As measured, MgSiO3 (P21/c) has a formation enthalpy of -3094.2 kJ/mol for Mg2Si2O6, or -3.2069 eV/atom (clinoenstatite, 298 K). With r2SCAN meta-GGA, we obtain for clinoenstatite (MgSiO3) (P21/c) a formation enthalpy of -3.07 eV atom⁻¹.

With r2SCAN meta-GGA, we obtain for Ir2Pt2GeSi3 (Pm, no. 6) (+1% [100] uniaxial strain) a lattice parameter a of 5.536 Å, a lattice parameter b of 3.574 Å, a c-axis lattice parameter of 6.094 Å, a crystallographic density Dx of 12.83 g cm⁻³, an average nearest-neighbour interatomic distance of 2.415 Å and a shortest Ir–neighbor distance in the first coordination shell of 2.392 Å.

With HSE06@PBE, we obtain for SnSiO4 (P2, no. 3) (+1.5% [010] uniaxial strain) a computed band gap of 4.55 eV.

With DFT-LDA, we obtain for CoZnAsBr (R3m, no. 160) a formation enthalpy of -0.14 eV atom⁻¹.

Calculations on Ga2NP (R3m, no. 160) with DFT (PBE) yield a D(E) averaged from about 0.2 eV below to about 0.2 eV above EF of 0.078 states/eV per atom.

Calculations on SiGe5N8 (Pm) (+0.5% biaxial strain in the (001) plane) with SevenNet-l3i5 (machine-learned potential) yield an E_strained − E_unstrained of 0.577 meV per atom and an average in-plane stress (tensile positive) of 1.536 GPa.

With r2SCAN meta-GGA, we obtain for Cu2ZnGeTe4 (I-42m, no. 121) (+1.5% [001] uniaxial strain) a lowest zone-center optical phonon frequency (negative if imaginary) of 55.84 cm^-1.

Calculations on CoNiGeSi (Pmm2, no. 25) with WC yield a D(E) averaged from about 0.2 eV below to about 0.2 eV above EF of 0.526 states/eV per atom and a ⟨vF⟩ of 3.126 10⁵ m/s.

Calculations on RbAgAu6S4 (Cm, no. 8) (+1% [010] uniaxial strain) with DFT (PBE) yield a directionally averaged hole effective mass (harmonic mean) of 1.883 m₀, an E_strained − E_unstrained of 1.193 meV per atom and a uniaxial stress σ (positive in tension) of 1.411 GPa.

With rigid-ion Morse (force field), we obtain for rutile GeO2 (P42/mnm) (+2.4% biaxial strain in the (001) plane, other dimensions held) an E_strained − E_unstrained of 18.79 meV per atom and an average in-plane stress (tensile positive) of 12.28 GPa.

With PET-MAD-S 1.6 (machine-learned potential), we obtain for KGeAsBr2 (P-6m2, no. 187) (at 1.5 gigapascals) a volume of 29.9 Å³ per atom.

Calculations on GaAl2N3 (Cmc21, no. 36) (-2.4% (001) biaxial strain, out-of-plane dimension fixed) with DFT (PBEsol) (remark: without LO-TO splitting) yield an ω_max(Γ) of 831 cm^-1.

With DFT (PBEsol), we obtain for Ba2ZrTiO6 (Fm-3m, no. 225) (remark: without LO-TO splitting) an ω_max(Γ) of 778 cm^-1.

Calculations on PtNi4Si10 (R-3m, no. 166) with LAK (remark: doubtful: it includes the strain energy of another functional's geometry) yield a formation enthalpy of -0.19 eV atom⁻¹.

With DFT (PBE), we obtain for PrAlSn (I41md) (+3% biaxial strain in the (001) plane) a D(E) averaged from about 0.2 eV below to about 0.2 eV above EF of 2.231 states/eV per atom, a spin polarization around the Fermi energy of 84.33 %, a maximum atom-resolved spin moment of 2.157 μB, an E_strained − E_unstrained of 13.40 meV per atom and an average in-plane stress (tensile positive) of 1.999 GPa.

With MEAM (force field), we obtain for MnFe7 (Cmmm, no. 65) a VRH shear modulus G of 81.43 GPa and an E_VRH of 210.5 GPa.